{"compound": "AuPt2Mo", "space_group": "P4/mmm", "method": "HSE12s", "minimum optical phonon frequency ω_min at the Γ point (imaginary modes negative) [cm-1]": 67.68}
{"compound": "ZnCd3Te3S", "space_group": "Pmm2", "system": "uniaxial strain ∥ [001]: +2%, transverse dimensions constant", "method": "PET-OMat-S (machine-learned potential)", "minimum optical phonon frequency ω_min at the Γ point (imaginary modes negative) [cm-1]": 32.45}
{"compound": "CdMn2SnO6", "space_group": "R3", "method": "r2SCAN", "minimum optical phonon frequency ω_min at the Γ point (imaginary modes negative) [cm-1]": 120.6}
{"compound": "PbCrF6", "space_group": "R-3", "method": "r2SCAN", "minimum optical phonon frequency ω_min at the Γ point (imaginary modes negative) [cm-1]": 76.95}
{"compound": "hafnium disulfide", "space_group": "R-3m", "system": "under 0.5 GPa", "method": "HSE06+D3", "minimum optical phonon frequency ω_min at the Γ point (imaginary modes negative) [cm-1]": 159.7}
{"compound": "SnCo2Mn", "space_group": "Fm-3m", "method": "LDA", "minimum optical phonon frequency ω_min at the Γ point (imaginary modes negative) [cm-1]": 214.6}
{"compound": "WPdNi4", "space_group": "F-43m", "method": "PET-OMat-S (machine-learned potential)", "minimum optical phonon frequency ω_min at the Γ point (imaginary modes negative) [cm-1]": 80.79}
{"compound": "TiW2SiC4", "space_group": "P3m1", "system": "ε_biax = -1% in the (0001) plane", "method": "HSE06", "minimum optical phonon frequency ω_min at the Γ point (imaginary modes negative) [cm-1]": 60.12}
{"compound": "K2CsCl3", "space_group": "P-3m1", "method": "PBEsol", "minimum optical phonon frequency ω_min at the Γ point (imaginary modes negative) [cm-1]": 53.83, "mean electronic dielectric constant ε∞": 2.450, "long-wavelength refractive index n∞ averaged over polarisation directions": 1.565, "optical anisotropy Δn (ne − no)": 0.005}
{"compound": "NiPdV", "space_group": "P-6m2", "method": "r2SCAN", "minimum optical phonon frequency ω_min at the Γ point (imaginary modes negative) [cm-1]": -63.17}
{"compound": "GeF4", "space_group": "I-43m", "system": "at 3 GPa", "method": "PBEsol+D3(BJ)", "minimum optical phonon frequency ω_min at the Γ point (imaginary modes negative) [cm-1]": 127.9}
{"compound": "Al3In2As4Sb", "space_group": "Cm", "method": "MACE-MPA-0 (machine-learned potential)", "minimum optical phonon frequency ω_min at the Γ point (imaginary modes negative) [cm-1]": 48.87}
{"compound": "SnMoW", "space_group": "I4/mmm", "system": "ε_biax = +1% in the (001) plane", "method": "r2SCAN", "minimum optical phonon frequency ω_min at the Γ point (imaginary modes negative) [cm-1]": 64.54}
{"compound": "BePb2SSe2", "space_group": "P-3m1", "method": "PBEsol", "minimum optical phonon frequency ω_min at the Γ point (imaginary modes negative) [cm-1]": -88.21}
{"compound": "SiCl4", "space_group": "I-42m", "system": "on the lattice of SiBr4", "method": "rev-vdW-DF2", "minimum optical phonon frequency ω_min at the Γ point (imaginary modes negative) [cm-1]": 30.67}
{"compound": "BaAg2Se2", "space_group": "I41/amd", "method": "PBEsol", "minimum optical phonon frequency ω_min at the Γ point (imaginary modes negative) [cm-1]": 10.92}